Simulation summary

BaAuTl3 (I4mm), (110) surface by r²SCAN -> r2SCAN E_ads(H2, molecular) -0.08 eV
orthorhombic magnesium tin nitride, Li_i defect by r²SCAN -> lattice volume expansion due to a single lithium interstitial 9.3 Å^3, change in total magnetization of the cell upon insertion of one Li atom 0.00 μ_B